Computed values

Within transition-state theory on r2SCAN+rVV10, the reaction O-H* + ZrCp(NMe2)3 → O-Zr(NMe2)3* + CpH (ZrCp(NMe2)3 = (cyclopentadienyl)tris(dimethylamido)zirconium) on amorphous SiO2 with 4.1 OH/nm² (1.45 nm² periodic slab, gas held at 10 Pa) (remark: this method missed its lab check on sticking probabilities; a lower path may exist; includes a surface proton's move; one patch of a glass that a learned potential made; the saddle may be that of another motion; the slab has a lower form; with estimated vibrations) is found to have a log10 of net reaction events per site per second at 150 °C, disregarding competing reactions of -7.7, a log10 of net reaction events per site per second at 250 °C, disregarding competing reactions of -7.6, a log10 of net reaction events per site per second at 350 °C, disregarding competing reactions of -7.5 and a log10 of net reaction events per site per second at 450 °C, disregarding competing reactions of -7.4.